DFT results

| Compound | Symmetry | Case | Functional | Remark | Work function [eV] |
|---|---|---|---|---|---|
| BiSb3Se3Te3 | - | neutral selenium antisite on the antimony site (Se_Sb) (next to 3 Se and 3 Te) in a sheet, 20-atom simulation cell | PBEsol+D3(BJ) | doubtful | 5.3 |
| CuO2Sn | P4mm | 2D slab, N = 3 layers | LDA | doubtful | 5.3 |
| Heusler Co2MnSi | Fm-3m | (110) surface plane, t_film = 5.9 Å | r2SCAN | doubtful | 4.6 |
| AlTi | C2/m | (010) surface plane, t_film = 7.3 Å | r2SCAN | - | 3.4 |